* Si-I, Br_Si, charge +2, 1 unpaired electron: DFT-r2SCAN Br off-site displacement Δr 0.08 Å